Simulation summary

With r²SCAN, we obtain for ordered PdGe<sub>0.25</sub>Si<sub>0.75</sub> in Pm a mean Bader charge (Pd) of -0.55 e, a mean Bader charge (Ge) of 0.34 e and a mean Bader charge (Si) of 0.62 e. Calculations on LaAg2BiO2S2 in P4mm with r²SCAN yield a mean Bader charge (Ag) of 0.32 e, a mean Bader charge (La) of 2.07 e, a mean Bader charge (Bi) of 1.85 e, a mean Bader charge (O) of -1.29 e and a mean Bader charge (S) of -1.00 e. Calculations on La<sub>3</sub>RuAl<sub>3</sub>Si<sub>2</sub> in P-62m with r²SCAN yield a mean Bader charge (La) of 1.34 e, a mean Bader charge (Ru) of -2.55 e, a mean Bader charge (Al) of 0.73 e and a mean Bader charge (Si) of -1.82 e. With r²SCAN, we obtain for SrPt<sub>3</sub>Ge<sub>2</sub> in P6/mmm a mean Bader charge (Sr) of 1.47 e, a mean Bader charge (Pt) of -0.79 e and a mean Bader charge (Ge) of 0.44 e. Calculations on SmPtAl in Pnma with r²SCAN yield a mean Bader charge (Sm) of 1.52 e, a mean Bader charge (Pt) of -2.94 e and a mean Bader charge (Al) of 1.42 e. Calculations on Mg<sub>2</sub>Ni<sub>2</sub>Al in Immm with r²SCAN yield a mean Bader charge (Mg) of 1.56 e, a mean Bader charge (Ni) of -2.16 e and a mean Bader charge (Al) of 1.21 e. Calculations on TlCeCdBr6 in P-31c with r²SCAN+U yield a mean Bader charge (Tl) of 0.75 e, a mean Bader charge (Ce) of 2.01 e, a mean Bader charge (Cd) of 1.11 e and a mean Bader charge (Br) of -0.64 e. Calculations on Zr<sub>3</sub>Zn<sub>2</sub>Al<sub>4</sub> in C2/m with r²SCAN yield a mean Bader charge (Zr) of 1.17 e, a mean Bader charge (Zn) of -1.51 e and a mean Bader charge (Al) of -0.13 e. With r²SCAN, we obtain for FeNi<sub>2</sub>Zn in Cmmm a mean Bader charge (Fe) of 0.38 e, a mean Bader charge (Ni) of -0.31 e and a mean Bader charge (Zn) of 0.24 e. Calculations on Sc12Co6Pt in Im-3 with r²SCAN yield a mean Bader charge (Sc) of 1.27 e, a mean Bader charge (Co) of -1.83 e and a mean Bader charge (Pt) of -3.09 e. Calculations on C<sub>12</sub>H<sub>16</sub>Cl<sub>2</sub>N<sub>4</sub>Ni in P2<sub>1</sub>/c with r²SCAN+rVV10 yield a mean Bader charge (N) of -1.18 e, a mean Bader charge (H) of 0.24 e, a mean Bader charge (Ni) of 1.15 e, a mean Bader charge (C) of 0.09 e and a mean Bader charge (Cl) of -0.72 e. With r²SCAN+rVV10, we obtain for CsPbScTe<sub>3</sub> in P2<sub>1</sub>/m a mean Bader charge (Cs) of 0.77 e, a mean Bader charge (Pb) of 0.46 e, a mean Bader charge (Sc) of 1.71 e and a mean Bader charge (Te) of -0.98 e. With r²SCAN, we obtain for La2Ir4AgGe3 in P-4m2 a mean Bader charge (La) of 1.66 e, a mean Bader charge (Ir) of -1.00 e, a mean Bader charge (Ag) of -0.08 e and a mean Bader charge (Ge) of 0.26 e. Calculations on NpAmO<sub>3</sub> in Pnma with r²SCAN+U yield a mean Bader charge (Np) of 2.37 e, a mean Bader charge (Am) of 1.66 e and a mean Bader charge (O) of -1.34 e. With r²SCAN, we obtain for ScZn12 in I4/mmm a mean Bader charge (Sc) of 1.52 e and a mean Bader charge (Zn) of -0.13 e. Calculations on Hf<sub>3</sub>Zr<sub>3</sub>FeTe<sub>2</sub> in P-62m with r²SCAN yield a mean Bader charge (Hf) of 0.84 e, a mean Bader charge (Zr) of 0.98 e, a mean Bader charge (Fe) of -2.06 e and a mean Bader charge (Te) of -1.70 e.